Simulation summary

Compound & Symmetry & experiment & Method & Result \\
\hline
CaCuLaSe$_{3}$ & No. 63 & - & HSE06 hybrid DFT & optical dielectric constant 6.59; refractive index 2.57; birefringence magnitude 0.121; sub-bandgap reflectance 0.193; electronic polarizability 23.1 Å³ per formula unit \\
O$_{8}$Sr$_{6}$Ti & No. 225 & - & r2SCAN meta-GGA & optical dielectric constant 3.58; lattice contribution to the static dielectric constant 17.2; refractive index 1.89; birefringence magnitude 0.000; sub-bandgap reflectance 0.095; electronic polarizability 27.8 Å³ per formula unit \\
B$_{2}$Ba$_{2}$O$_{6}$Sr & No. 12 & - & r2SCAN meta-GGA & optical dielectric constant 3.17; lattice contribution to the static dielectric constant 9.41; refractive index 1.78; birefringence magnitude 0.101; sub-bandgap reflectance 0.079; electronic polarizability 16.2 Å³ per formula unit \\
Li$_{6}$O$_{4}$Zn & No. 137 & - & r2SCAN meta-GGA & optical dielectric constant 2.97; lattice contribution to the static dielectric constant 5.32; refractive index 1.72; birefringence magnitude 0.038; sub-bandgap reflectance 0.071; electronic polarizability 9.21 Å³ per formula unit \\
CsCl-type OSr & - & OSr (Fm-3m): electronic permittivity = 3.31 (square of refractive index), refractive index = 1.87 (average index) & r2SCAN meta-GGA & optical dielectric constant 4.09; lattice contribution to the static dielectric constant 49.7; refractive index 2.02; birefringence magnitude 0.000; sub-bandgap reflectance 0.114; electronic polarizability 3.62 Å³ per formula unit \\
KNaCuSi4O10 & P-1 & refractive index = 1.574 (litidionite, triclinic, at 589 nm, single value) & HSE06 hybrid DFT & optical dielectric constant 2.44; refractive index 1.56; birefringence magnitude 0.051; sub-bandgap reflectance 0.048; electronic polarizability 17.7 Å³ per formula unit \\
B$_{5}$CuLuO$_{10}$ & No. 72 & - & r2SCAN and HSE06 & optical dielectric constant 2.99; lattice contribution to the static dielectric constant 3.97; refractive index 1.73; birefringence magnitude 0.132; sub-bandgap reflectance 0.071; electronic polarizability 15.7 Å³ per formula unit \\
N$_{3}$ScW & No. 161 & - & HSE06 hybrid DFT & optical dielectric constant 9.94; refractive index 3.15; birefringence magnitude 0.475; sub-bandgap reflectance 0.269; electronic polarizability 10.3 Å³ per formula unit \\
AgBa$_{2}$Sb & No. 225 & - & HSE06 hybrid DFT & optical dielectric constant 21.2; refractive index 4.60; birefringence magnitude 0.000; sub-bandgap reflectance 0.413; electronic polarizability 29.3 Å³ per formula unit \\
ThP2S6 & P42/m & - & r2SCAN and r2SCAN+rVV10 & optical dielectric constant 4.90; lattice contribution to the static dielectric constant 3.12; refractive index 2.21; birefringence magnitude 0.264; sub-bandgap reflectance 0.143; electronic polarizability 31.8 Å³ per formula unit \\
BiCuS$_{3}$Sr & No. 62 & - & HSE06 hybrid DFT & optical dielectric constant 7.78; refractive index 2.79; birefringence magnitude 0.122; sub-bandgap reflectance 0.223; electronic polarizability 22.3 Å³ per formula unit \\
CdS$_{2}$Zn & No. 156 & - & r2SCAN meta-GGA & optical dielectric constant 5.44; lattice contribution to the static dielectric constant 3.44; refractive index 2.33; birefringence magnitude 0.050; sub-bandgap reflectance 0.160; electronic polarizability 12.8 Å³ per formula unit \\